Calculated properties

Formula  Symmetry  Case  Method  Remark  Orbital magnetoresistance with the field perpendicular to the current (three-axis average, field × mean free path = 100 T nm) [%]  Orbital magnetoresistance with the field perpendicular to the current (three-axis average, field × mean free path = 1000 T nm) [%]  Orbital Δρ/ρ (B ∥ I, three-axis average, Bℓ = 100 T nm) [%]  Orbital Δρ/ρ (B ∥ I, three-axis average, Bℓ = 1000 T nm) [%]
orthorhombic Ta2NiSe5 (TNSe)  Cmcm, orthorhombic  r²SCAN geometry, a < b < c setting  r2SCAN + Boltzmann transport with a constant mean free path  not checked against measurements; without dispersion, so weakly bound layers or chains may lie too far apart  6.1  84  3.5  23
orthorhombic Ba3Ge5  Cmcm, orthorhombic  r2SCAN cell and atomic positions, with c > a > b  r2SCAN + spin-orbit coupling + Boltzmann transport with a constant mean free path  not checked against measurements  3.0  69  1.1  21
InMo6S8  R-3  r2SCAN structure  HSE06 + Boltzmann transport with a constant mean free path  not checked against measurements  1.4  41  0.84  18
tetragonal Al2Zn2La  I4/mmm, tetragonal  r2SCAN-relaxed structure  r2SCAN + spin-orbit coupling + Boltzmann transport with a constant mean free path  not checked against measurements  1.6  41  0.95  26